| compound | space group | system | functional | smallest tantalum–nitrogen separation at maximum stress between atoms that were neighbours at zero strain [Å] | maximum Ta–N bond length at peak stress (bonds as defined in the unstrained crystal) [Å] |
|---|---|---|---|---|---|
| TaN (tantalum nitride) | P-6m2, #187 | WC-type crystal, [0001] shear loading on (10-10), cell otherwise free to relax | r2SCAN meta-GGA | 2.13 | 2.53 |